With DFT (r2SCAN), we obtain for PbCr3S5 (space group C2/m) a plasma frequency of 2.03 eV, a root mean square (RMS) electron velocity on the Fermi surface of 3.47 ×10⁵ m/s, a resistivity–mean free path product (ρλ) of 59.7 ×10⁻¹⁶ Ω m², a lowest plasma frequency ωp of 0.54 eV, a maximum plasma frequency of 3.34 eV and a ρ0λ along the best axis of 27.2 ×10⁻¹⁶ Ω m². Calculations on Sr3La2Co4FeO15 (space group P1) with r²SCAN+U yield a plasma frequency of 1.32 eV, a root mean square (RMS) electron velocity on the Fermi surface of 3.23 ×10⁵ m/s, a resistivity–mean free path product (ρλ) of 99.3 ×10⁻¹⁶ Ω m², a lowest plasma frequency ωp of 1.13 eV, a maximum plasma frequency of 1.49 eV and a ρ0λ along the best axis of 76.8 ×10⁻¹⁶ Ω m². With DFT (r2SCAN), we obtain for Cr5SnS8 (space group Cm) a plasma frequency of 1.32 eV, a root mean square (RMS) electron velocity on the Fermi surface of 2.80 ×10⁵ m/s, a resistivity–mean free path product (ρλ) of 91.3 ×10⁻¹⁶ Ω m², a lowest plasma frequency ωp of 0.15 eV, a maximum plasma frequency of 2.20 eV and a ρ0λ along the best axis of 33.9 ×10⁻¹⁶ Ω m². With DFT (r2SCAN), we obtain for Ca2CuNiN2 (space group Pmmm) a plasma frequency of 3.25 eV, a root mean square (RMS) electron velocity on the Fermi surface of 5.18 ×10⁵ m/s, a resistivity–mean free path product (ρλ) of 24.1 ×10⁻¹⁶ Ω m², a lowest plasma frequency ωp of 0.52 eV, a maximum plasma frequency of 5.52 eV and a ρ0λ along the best axis of 8.34 ×10⁻¹⁶ Ω m².